gas-phase reaction AsMe2(OSiMe3) → AsMe2 + OSiMe3 by PBE0-D3(BJ) (remark: not checked against measurements) → BDE_298 350.1 kJ/mol, reaction entropy ΔS$_r$ (298 K, 1 bar) 174 J/(mol K)
wet-chemical oxidation of the Si-H bond in SiF$_3$-H with an aqueous H$_2$O$_2$ solution, extra explicit H2O: 3, etchant: 1 mol/L, reaction type: multistep oxidation by LC-ωPBE-D3(BJ)/SMD//B3LYP-D4 (remark: this method missed its lab check; no saddle was found, so a constrained structure stands in for it; in ωB97M-V/SMD it lies below a neighboring minimum, so is no barrier from that side) → first transition-state free energy with respect to infinitely separated reactants (silicon–oxygen bond formation and hydrogen transfer, 25 °C) 28.2 kJ/mol
Yb-doped polar orthorhombic Hf$_{0.5}$Zr$_{0.5}$O$_2$ (Pca2₁) with Yb on 18.8% of cation sites and charge-compensating vacancies on 4.69% of O sites, zero stress, one Hf$_{13}$Zr$_{13}$Yb$_6$O$_{61}$ special quasirandom structure (SQS) by PBEsol (remark: the polar phase is strongly distorted) → direction-averaged clamped-strain static permittivity 25.7, long-axis (a) static dielectric constant, strain-clamped 22.2, static relative permittivity ε$_r$ along the b axis at constant strain 25.8, static relative permittivity ε$_r$ along the polar c-axis at constant strain 29.0
amorphous In-Ga-Zn oxide (In:Ga:Zn = 1:4:1), Ga atom (bonded to 4 O; 3.65 Å from the defect) at an O vacancy holding one H (charge +1; as H on metal; the missing O was bonded to 1 In and 2 Ga; nearest metals Ga at 1.7 Å, Ga at 1.9 Å, In at 2.2 Å, Ga at 3.4 Å and In at 3.4 Å) by r2SCAN (remark: not checked against measurements; a learned potential made the glass; without the cell's charged background, about 0.2 eV higher per unit of positive charge; with the core hole its sign may differ) → initial-state ΔBE(Ga 1s) vs. the Ga mean in the defect-free film 0.46 eV, initial-state ΔBE(Ga 1s) vs. the same atom without the defect 0.31 eV
the gas-phase dissociative ionization e⁻ + tBuCOOH → CH3C(CH2)(CH3)C(O)OH + H⁺ + 2 e⁻, parent molecule: pivalic acid by CCSD(T)//ωB97X-D3(BJ) → thermochemical threshold at 0 K 17.95 eV
2H-AlN, Sn incorporated on the Al sublattice (SnAl), defects of charge +1 at 1×10²⁰ cm⁻³, no scattering by free electrons or holes, mean over crystal directions by HSE06 (partly with r2SCAN force constants) + T-matrix and Boltzmann transport (remark: the same calculation in r2SCAN missed its lab check on dopants that give free carriers; the defect's scattering is probably a little low) → LTC at 300 K with a 20 nm boundary MFP 29.4 W/mK, LTC at 300 K with a 100 nm boundary MFP 60.1 W/mK, LTC at 300 K with a 1000 nm boundary MFP 91.7 W/mK
BaRh3Pb6 (Cmcm), r2SCAN structure, axes c < a < b by HSE06 → ρ₀λ product along a (constant mean free path approximation) 27.5 ×10⁻¹⁶ Ω m², resistivity–mean free path product for transport along b, constant-λ approximation 152 ×10⁻¹⁶ Ω m², ρ₀λ product along c (constant mean free path approximation) 13.8 ×10⁻¹⁶ Ω m², ρ·λ (constant-MFP model, with ρ taken as 3/Tr σ) 26.0 ×10⁻¹⁶ Ω m²
fcc Cu, diffusion of the Au$_{Cu}$-V$_{Cu}$ complex, path: the lowest for long-range travel by PBEsol (remark: a rival form or path lies close; this method missed its lab check) → lowest principal value of the elastic dipole difference, saddle point minus orientation-averaged ground state (positive = expansive) -3.5 eV, intermediate principal value of the saddle-point elastic dipole tensor relative to the orientation-averaged ground state (positive = expansive) 0.7 eV, largest eigenvalue of ΔP$_{ij}$ = P$_{ij}$(saddle) − ⟨P$_{ij}$(ground state)⟩ averaged over orientations (positive for lattice expansion) 5.4 eV